DFT results

HSE06 run on Pb3Ca5 [P6_3/mcm], Ag substitutional on Pb (AgPb), on 1 of 12 sublattice sites finished: density of states N(E) averaged over approximately EF ± 0.4 eV = 0.370 states/eV per atom
HSE06 run on Pt5CaSb [P-1], neutral Pt monovacancy (VPt) (12-fold site), 42-atom supercell finished: density of states N(E) averaged over approximately EF ± 0.4 eV = 0.432 states/eV per atom
PBEsol run on PtRh3Y4 [P4/mmm], Pd substitutional on Pt (PdPt), on 1 of 4 sublattice sites finished: density of states N(E) averaged over approximately EF ± 0.4 eV = 0.493 states/eV per atom
LDA+U run on Cu2CaO3 [Pmmn], Rh substitutional on Cu (RhCu), doped with 25% rhodium finished: density of states N(E) averaged over approximately EF ± 0.4 eV = 0.454 states/eV per atom
r2SCAN run on WV6Si [Pm-3], Ti substitutional on vanadium (Ti_V), on 1 of 24 sublattice sites finished: density of states N(E) averaged over approximately EF ± 0.4 eV = 0.907 states/eV per atom
r²SCAN+SOC run on BiInSc4N2 [P-6m2], neutral Bi monovacancy (VBi), 32-atom supercell finished: density of states N(E) averaged over approximately EF ± 0.4 eV = 0.489 states/eV per atom
r2SCAN run on GaZnTi2 [P4/mmm], Sn substitutional on Ga (SnGa), on 1 of 8 sublattice sites finished: density of states N(E) averaged over approximately EF ± 0.4 eV = 0.800 states/eV per atom
rev-vdW-DF2 run on Hf4S3Se3Te2 [P1], neutral Te-on-Se antisite (TeSe) (site 2 of 3), 24-atom supercell finished: density of states N(E) averaged over approximately EF ± 0.4 eV = 0.198 states/eV per atom
r2SCAN run on Al2Hf8C3N3 [P-3m1], neutral N monovacancy (VN) (site 1 of 2), 48-atom supercell finished: density of states N(E) averaged over approximately EF ± 0.4 eV = 0.286 states/eV per atom
r²SCAN+D3(BJ) run on VTiCN [R3m] finished: density of states N(E) averaged over approximately EF ± 0.4 eV = 0.487 states/eV per atom
r2SCAN run on GaPdLa [P-62m], In substitutional on Pd (InPd) (next to 3 Ga and 6 La), doped with 11.1% indium finished: density of states N(E) averaged over approximately EF ± 0.4 eV = 0.578 states/eV per atom
SCAN+rVV10 run on MnFeB2 [I41md] finished: density of states N(E) averaged over approximately EF ± 0.4 eV = 0.376 states/eV per atom, spin polarization near EF = -27.01 %, largest on-site spin moment = 2.384 Bohr magnetons
r2SCAN run on Al5NiHf [P4/mmm], neutral Ni monovacancy (VNi), 28-atom supercell finished: density of states N(E) averaged over approximately EF ± 0.4 eV = 0.348 states/eV per atom
HSE06 run on W3Ta2C5 [P-6m2], Nb substitutional on Ta (NbTa), doped with 25% niobium finished: density of states N(E) averaged over approximately EF ± 0.4 eV = 0.325 states/eV per atom
MVS run on La2Te5 [P2_1/m], Cl substitutional on Te (ClTe) (site 5 of 5), on 1 of 20 sublattice sites finished: density of states N(E) averaged over approximately EF ± 0.4 eV = 0.236 states/eV per atom
r²SCAN+rVV10 run on Pd2Nb [Immm] finished: density of states N(E) averaged over approximately EF ± 0.4 eV = 0.601 states/eV per atom
HSE06 run on Mn3CrV4 [P4/mmm], Nb substitutional on Cr (Nb_Cr), on 1 of 4 sublattice sites (remark: doubtful: the average over energy may be far from the value at the Fermi level itself, and can even change the other way) finished: density of states N(E) averaged over approximately EF ± 0.4 eV = 0.372 states/eV per atom
PBEsol run on Y4SbAsSe2 [P2/m], Ge substitutional on Sb (GeSb), on 1 of 4 sublattice sites finished: density of states N(E) averaged over approximately EF ± 0.4 eV = 0.324 states/eV per atom
LDA run on Al5Mo [R-3c], Hg substitutional on Al (HgAl) (next to 9 Al and 3 Mo), on 1 of 40 sublattice sites finished: density of states N(E) averaged over approximately EF ± 0.4 eV = 0.237 states/eV per atom
SOGGA run on Al6Ir5CoTa4 [I-42m] finished: density of states N(E) averaged over approximately EF ± 0.4 eV = 0.694 states/eV per atom, spin polarization near EF = -4.33 %, largest on-site spin moment = 0.865 Bohr magnetons
MS-PBEl run on In2AgMnSe4 [I-42m], neutral Ag-on-In antisite (AgIn), 32-atom supercell finished: density of states N(E) averaged over approximately EF ± 0.4 eV = 0.196 states/eV per atom, spin polarization near EF = -24.04 %, total spin magnetic moment of the cell = 19.3 Bohr magnetons, largest on-site spin moment = 4.364 Bohr magnetons
LDA run on Al5Co2 [P6_3/mmc] (remark: doubtful: the average over energy may be far from the value at the Fermi level itself, and can even change the other way) finished: density of states N(E) averaged over approximately EF ± 0.4 eV = 0.280 states/eV per atom
WC run on α-dititanium trioxide, H substitutional on O (HO), doped with 16.7% hydrogen (remark: doubtful: the average over energy may be far from the value at the Fermi level itself, and can even change the other way) finished: density of states N(E) averaged over approximately EF ± 0.4 eV = 0.542 states/eV per atom
PBEsol run on Sn5Rh4 [Fmmm], neutral Sn-on-Rh antisite (SnRh) (site 3 of 3), 36-atom supercell finished: density of states N(E) averaged over approximately EF ± 0.4 eV = 0.390 states/eV per atom
LDA run on TiSn3S4Te4 [C2/m], neutral Te vacancy (next to 2 Sn, 1 Te and 1 Ti), 36-atom cell finished: density of states N(E) averaged over approximately EF ± 0.4 eV = 0.354 states/eV per atom
r²SCAN+SOC run on Ni6ScGe4 [P-6m2], In substitutional on Ge (InGe) (9-fold site), on 1 of 12 sublattice sites (remark: doubtful: the average over energy may be far from the value at the Fermi level itself, and can even change the other way) finished: density of states N(E) averaged over approximately EF ± 0.4 eV = 0.489 states/eV per atom
r2SCAN run on MnWTa2 [Pmma] finished: density of states N(E) averaged over approximately EF ± 0.4 eV = 0.526 states/eV per atom, arithmetic mean of the Voigt and Reuss shear moduli = 111.5 GPa, VRH-averaged elastic modulus E = 291.4 GPa, polycrystalline Poisson's ratio ν (Hill average) = 0.307, longitudinal sound speed in the polycrystalline material = 4.999 km s⁻¹, S-wave velocity of the polycrystalline material = 2.637 km s⁻¹
LDA run on Al3Zn2 [P-3m1] finished: density of states N(E) averaged over approximately EF ± 0.4 eV = 0.362 states/eV per atom
HSE06 run on TiFe3Al2 [P4/mmm], neutral Al-on-Ti antisite, 24-atom cell finished: density of states N(E) averaged over approximately EF ± 0.4 eV = 0.225 states/eV per atom, spin polarization near EF = -23.85 %, total spin magnetic moment of the cell = 9.954 Bohr magnetons, largest on-site spin moment = 2.395 Bohr magnetons
r2SCAN run on Mo2ZrHfSi2 [Pmn2_1] finished: density of states N(E) averaged over approximately EF ± 0.4 eV = 0.424 states/eV per atom, excess enthalpy over a mechanical mixture of Pnma HfMoSi and Pnma ZrMoSi = 0.947 meV/atom
r²SCAN+SOC run on Bi2Pd3S2 [I2_13], neutral Bi monovacancy (VBi), 28-atom supercell finished: density of states N(E) averaged over approximately EF ± 0.4 eV = 0.338 states/eV per atom
r²SCAN+SOC run on NiPt2Pd3Ge3 [Pm] finished: density of states N(E) averaged over approximately EF ± 0.4 eV = 0.260 states/eV per atom